Simulation summary

compound	method	remark	result
4H-SiC–a-Nd0.6Si0.4O1.7 interface	r2SCAN	a learned potential made the glass	mass density of the insulator 5.251 g/cm3; relative permittivity of the insulating film at optical frequencies 3.357
film of cubic GaP(110) on tetragonal AlGaAs2(100) [zincblende (110)], coincidence cell 3	r²SCAN+rVV10	-	interfacial separation energy per unit area 1.16 J/m2; shortest interatomic distance across the interface 2.36 angstrom; interfacial dipole 0.22 eV